{"formula": "a free-standing (110) film of 6 cation layers cut from non-polar orthorhombic (Pbcn) HfO2", "case": "indexed on a 4.9 × 5.7 × 5.2 Å cell, bare", "xc": "r2SCAN+rVV10", "remark": "this method missed its lab check", "deviation of the cation interplanar spacing d_1,2 from its bulk value (planes indexed from the surface, averaged over the two film surfaces) [%]": -0.5, "deviation of the cation interplanar spacing d_2,3 from its bulk value (planes indexed from the surface, averaged over the two film surfaces) [%]": -0.3, "deviation of the cation interplanar spacing d_3,4 from its bulk value (planes indexed from the surface, averaged over the two film surfaces) [%]": -0.2}
{"formula": "unsupported (010) nanosheet comprising 6 cationic layers of m-ZrO₂ (P21/c)", "case": "surface peroxide formed by adding 2 O to each face of the 27 Å² cell", "xc": "r2SCAN+rVV10", "remark": "not checked against measurements", "deviation of the cation interplanar spacing d_1,2 from its bulk value (planes indexed from the surface, averaged over the two film surfaces) [%]": -9.2, "deviation of the cation interplanar spacing d_2,3 from its bulk value (planes indexed from the surface, averaged over the two film surfaces) [%]": 1.7, "deviation of the cation interplanar spacing d_3,4 from its bulk value (planes indexed from the surface, averaged over the two film surfaces) [%]": -0.6}
{"formula": "T-phase (P42/nmc) Hf₀.₅Zr₀.₅O₂ (112) film with 8 layers of metal ions and vacuum on both sides", "case": "indexed with a = 3.6 Å, b = 3.6 Å, c = 5.2 Å, Hf and Zr on alternating planes, each surface with 1 added O in peroxide form per 37 Å²", "xc": "r2SCAN+rVV10", "remark": "not checked against measurements", "deviation of the cation interplanar spacing d_1,2 from its bulk value (planes indexed from the surface, averaged over the two film surfaces) [%]": -14.1, "deviation of the cation interplanar spacing d_2,3 from its bulk value (planes indexed from the surface, averaged over the two film surfaces) [%]": 6.0, "deviation of the cation interplanar spacing d_3,4 from its bulk value (planes indexed from the surface, averaged over the two film surfaces) [%]": 3.1, "deviation of the cation interplanar spacing d_4,5 from its bulk value (planes indexed from the surface, averaged over the two film surfaces) [%]": -3.7}